Calculated properties

| formula | symmetry | case | method | remark | substitution energy [eV] |
|---|---|---|---|---|---|
| Ca3Pt2In3 | No. 157 | Ir substitutional on Pt, 1 of 6 replaced | r²SCAN | - | 1.33 |
| wurtzite-stannite Cu2ZnGeS4 | Pmn21 | I substituting for S (site 1 of 3), 1 in 16 | GGA-PBEsol | - | 1.60 |
| BaPdGeSi2 | No. 107 | In substitutional on Ge, 1 of 5 replaced | r²SCAN | - | 0.14 |
| Co2ZrSi2 | I4/mmm | Ge substituting for Co, 1 in 10 | PET-OMat-S (machine-learned potential) | - | 2.30 |
| Li2CuAs | No. 164 | Zn substitutional on Li, 1 of 36 replaced | r2SCAN+SOC | doubtful: it includes the strain energy of another functional's geometry | 1.79 |
| V3As2 | P4/m | Bi substituting for As (8-fold site), 1 in 16 | r²SCAN | doubtful | 3.02 |
| Ni2Ge | No. 194 | Pt substitutional on Ni (14-fold site), 1 of 24 replaced | BLYP | doubtful: it includes the strain energy of another functional's geometry | 0.04 |
| orthorhombic perovskite ZnGeO3 | - | Ga substitutional on Ge, 1 of 8 replaced | MACE-MPA-0+D3(BJ) (machine-learned potential) | - | 0.25 |
| Ta2PdSe6 | No. 12 | Hf substitutional on Ta, 1 of 6 replaced | revTPSS | doubtful: it includes the strain energy of another functional's geometry | -0.98 |
| Cd3Zn3SSe5 | No. 156 | Ga substitutional on Cd (site 3 of 3), 1 of 9 replaced | optB88-vdW | doubtful: it includes the strain energy of another functional's geometry | 0.69 |
| Ca3Ag2Zn | C2/m | Cd substituting for Ag, 1 in 8 | MS-PBEl | doubtful: it includes the strain energy of another functional's geometry | -0.08 |
| LaYRuPd | No. 216 | Co substitutional on Ru, 1 of 8 replaced | r²SCAN | - | 0.80 |